At the r²SCAN level, the VPt$_{2}$/silicon(110) contact shows an energy per unit interface area of -0.72 J m-2.
According to r2SCAN+rVV10, the 2D heterostructure In2Se3-tet/tin diselenide (remark: unreliable, as it has next to no gap) has a binding energy E$_{b}$ of 12.02 meV/Å^2, a separation between the two sheets of 3.483 Å and an interface dipole of -0.063 eV.
At the r2SCAN+rVV10 level, hafnium(0001) (P6$_{3}$/mmc) grown on platinum ditelluride (0001) (P$\bar{3}$m1) shows a work of separation of 2.10 J m-2, a shortest distance across the interface of 2.79 Å and a Φ(Hf) − Φ(PtTe$_{2}$) of 0.29 eV.
At the r²SCAN level, Al in place of Si at the interface of CoSi2(110) on Si(110) (1.59×10¹⁴ per cm²) (remark: the contact is strongly strained; an idealized interface; this method failed its lab check) shows a relative energy when substituting for Si in the bulk-like region of Si (main interface site = 0) of 1.24 eV, an energy on the substitutional site in the fifth atomic layer of Si relative to the main interface site of 1.12 eV, an E(Si site, 3rd atomic layer of Si) − E(main interface site) of 0.94 eV, an energy of the substitutional solute in the first atomic layer on the Si side, relative to the primary interface site of 0.32 eV, an energy on the Si site in the first atomic layer of CoSi$_{2}$ relative to the main interface site of 0.00 eV and an E$_{rel}$ (Si site, CoSi$_{2}$ atomic layer 2, main interface site = 0) of 0.13 eV.
At the r2SCAN+rVV10 level, Cmcm Sr3Sn2O7(100) on Cmc21 SrBi2Ta2O9(100) shows a shortest distance across the interface of 2.45 Å and an interface dipole of -3.53 eV.
According to r2SCAN+rVV10, P63/mmc Zr(10-10) on Pm-3m CsPbF3(100) (remark: this method failed a lab check: work of separation) has a work of separation of 2.03 J m-2.
According to r²SCAN, amorphous Ga0.9Ti0.1O1.55 on GaN (remark: a learned potential made the glass) has a gate insulator density ρ$_{ins}$ of 4.865 g cm⁻³ and a gate dielectric optical permittivity ε$_{opt}$ of 3.555.
According to HSE06 with r2SCAN's spin-orbit shift, the 2D heterostructure antimony telluride/phosphorene has a calculated energy gap of phosphorene of 1.554 eV and a calculated energy gap of Sb$_{2}$Te$_{3}$ of 0.718 eV.
At the r2SCAN+rVV10 level, Hf(0001) on BaF2(111) (fluorite structure) (remark: this method failed a lab check: a work of adhesion's change between two substrates) shows a work of separation of 0.77 J m-2, a work of adhesion (capped at twice the metal surface energy) of 0.77 J m-2 and a wetting angle θ of 130 deg.
At the r2SCAN+rVV10 with HSE06 band edges level, a film of copper germanium selenide (010) (Cc) on MgAs$_{4}$(100) (P4$_{1}$2$_{1}$2) shows a VBO (Cu$_{2}$GeSe$_{3}$ relative to MgAs$_{4}$) of -0.14 eV and a CBO (Cu$_{2}$GeSe$_{3}$ relative to MgAs$_{4}$) of -1.06 eV.
According to r2SCAN+rVV10 with HSE06 band edges, niobium(110)/yttrium oxyfluoride (0001) has an n-type Schottky barrier of 2.27 eV.
According to r2SCAN+rVV10, zinc fluoride (110) (P4$_{2}$/mnm) grown on zinc telluride (110) (F$\bar{4}$3m) has a work of separation of 0.29 J m-2, a shortest distance across the interface of 2.14 Å and an interface dipole of 0.53 eV.
At the r2SCAN+rVV10 level, Ru(0001) on GaN(11−20) (wurtzite structure) shows a separation between the metal and substrate slabs of 1.89 Å.
According to HSE06+SOC, AlSb/InAs0.9375Sb0.0625 on GaSb(110) has a CBO (InAs$_{0.9375}$Sb$_{0.0625}$ relative to AlSb) of -1.392 eV, a VBO (AlSb relative to InAs$_{0.9375}$Sb$_{0.0625}$) of 0.169 eV, a calculated energy gap of AlSb of 1.433 eV and a calculated energy gap of InAs$_{0.9375}$Sb$_{0.0625}$ of 0.209 eV.
According to r2SCAN+rVV10, Pnma SrHfO3(010) on Fm-3m Ir(100) (remark: this method missed its lab check) has an out-of-plane high-frequency dielectric constant of the film of 4.09.
At the r²SCAN level, the lead/zinc oxide (10$\bar{1}$0) contact shows an energy per unit interface area of 0.94 J m-2.
At the r2SCAN+rVV10 with HSE06 band edges level, a LuMg(110) (Pm$\bar{3}$m) contact to molybdenum trioxide (100) (Pnma) (remark: this method failed a lab check: a barrier's change between two metals on one substrate) shows an n-type Schottky barrier of 0.13 eV and a p-type Schottky barrier of 3.07 eV.
According to r2SCAN+rVV10 with HSE06 band edges, a PtSb(10$\bar{1}$0) (P6$_{3}$/mmc) contact to aluminum nitride (11$\bar{2}$0) (P6$_{3}$mc) (remark: this method failed a lab check: a barrier's change between two metals on one substrate) has an n-type Schottky barrier of 3.13 eV and a p-type Schottky barrier of 2.52 eV.
At the r²SCAN level, the a-Si$_{0.8}$Ti$_{0.2}$O$_{1.71}$N$_{0.19}$/gallium antimonide insulator-semiconductor interface (remark: a learned potential made the glass; this method failed its lab check) shows a gate insulator density ρ$_{ins}$ of 2.420 g cm⁻³ and a gate dielectric optical permittivity ε$_{opt}$ of 2.640.
At the r²SCAN level, a substitutional Al impurity (Ge or Si site) at the Ge-on-Si(110) interface (sheet concentration of 1.59×10¹⁴ atoms/cm²) shows a solute energy relative to the main interface site (Ge site, second atomic layer on the Ge side) of 0.00 eV and a relative energy when substituting for Ge in the bulk-like region of Ge (main interface site = 0) of -0.06 eV.
At the r2SCAN+rVV10 with HSE06 band edges level, a film of calcium cyanamide (11$\bar{2}$0) (R$\bar{3}$m) on barium titanate (110) (P4mm) shows a VBO (CaCN$_{2}$ relative to BaTiO$_{3}$) of 1.09 eV and a CBO (CaCN$_{2}$ relative to BaTiO$_{3}$) of 2.66 eV.
According to r2SCAN+rVV10, Fm-3m InTe(100) on Pmmn CuTe(001) has a work of separation of 0.33 J m-2, a shortest distance across the interface of 3.85 Å and a Φ(InTe) − Φ(CuTe) of -0.21 eV.
At the r2SCAN+rVV10 level, ScPt$_{3}$(111) (Pm$\bar{3}$m) grown on silica(10$\bar{1}$0) (P3$_{2}$21) shows a shortest distance across the interface of 1.92 Å.
At the r2SCAN+rVV10 level, the 2D heterostructure zirconium nitride bromide/BiITe shows a binding energy E$_{b}$ of 11.93 meV/Å^2, a separation between the two sheets of 3.658 Å and an interface dipole of -0.051 eV.